Compound  Symmetry  Method  Remark  Effective mass of electrons [m_e]
scandium orthovanadate (ScVO₄)  #13  PBEsol  -  3.00
SrPbTi2SnO8  Cm  r²SCAN  doubtful  4.08